Computed values

Formula  Space group  System  Theory  Remark  Result
WMo3S8  P-6m2  neutral W interstitial, 48-atom cell  rVV10  doubtful: the moment doesn't fit the electron count, so bands are partly filled on this k-mesh  net spin magnetic moment per cell 1.5 μ_B; largest atomic spin magnetic moment 0.875 μ_B
ordered Ga₀.₅Al₀.₅P  R3m  neutral vacant P site (next to 3 Al and 1 Ga), 28 atoms/cell  r²SCAN  -  net spin magnetic moment per cell 1 μ_B; largest atomic spin magnetic moment 0.179 μ_B
Re₂N  P6₃/mmc  (101̄0)-oriented surface, d_slab = 9.8 Å  GGA-PBEsol  -  density of states within about 0.2 eV of the Fermi energy 0.541 states/eV per atom
δ′-dititanium nitride  I4₁/amd  (001)-oriented surface, d_slab = 8.8 Å  optB86b-vdW  -  density of states within about 0.2 eV of the Fermi energy 0.558 states/eV per atom